Computed values

Compound	Symmetry	System	Functional	Result
Pt3Ir2Al	Cmmm	-	SG4	density of states within about 0.4 eV of the Fermi level 1.006 states/eV per atom
tetragonal Ni₄Cd₃Al	I4/mmm, tetragonal	-	r2SCAN meta-GGA	volume 14.0 Å³/atom
Mg4SSe3	Amm2	+2.4% biaxial strain in the (001) plane	DFT (PBEsol)	volume 25.4 Å³/atom
La2SnBr2	R-3m	-2% biaxial strain in the (0001) plane	HSE06+D3	calculated band gap 0.36 eV